Calculated properties

| formula | symmetry | system | functional | result |
|---|---|---|---|---|
| Zr2TiCo2Si3 | Cmc21, #36 | +2% (001) biaxial strain | HSE06 | volume 15.0 Å^3/atom |
| K2CdSnI6 | R3, #146 | - | evGW0@r2SCAN | calculated lowest direct band-gap energy E_dir 3.070 eV |
| YZn2AlGa | Pma2, #28 | - | PBEsol | volume 17.7 Å^3/atom |
| Na2HgSnS2Te2 | Fmm2, #42 | under uniaxial strain of +1.5% in the [001] direction | r2SCAN | volume 32.5 Å^3/atom |